Simulation summary

r2SCAN on r2SCAN+rVV10 geometries gives a Xe atom (no bond to the surface) of reacted XeF2 (split into Xe (with no bond to the surface) and 2 × F (on La)) on hydroxylated hexagonal La2O3(0001) (10.0 OH/nm²) (adsorbed at an areal density of 0.83/nm²) (remark: one of several forms of this termination; the surface is metastable, as it has a lower form; other products may be lower) a ground-state Bader charge of Xe of 0.02 e.